Simulation summary

Within HSE06 hybrid DFT, a regular Zn atom (as a self-trapping site) near the interface of amorphous Al2O3 on amorphous InGaZn4O7 (at a depth of 0.4 Å in amorphous InGaZn4O7 from interface 2, 4-fold coordinated by O) (remark: one site in one model; shallow levels aren't counted) is found to have a charge state stable throughout the band gap of amorphous InGaZn4O7 of 0.00 e.